NH2/NH-terminated amorphous Si3N4 (4.3 NH2/nm², 4.3 NH/nm²), reaction N-H* + GeCl4 → N-GeCl3* + HCl, in-plane cell area 1.16 nm² by ωB97M-V//r²SCAN+rVV10 (remark: r2SCAN+rVV10 missed its lab check on barriers; its edge-sharing tetrahedra may be unusually reactive; one patch of a glass that a learned potential made; the slab has a lower form) -> ΔE_TS (vs. separated reactants) -0.28 eV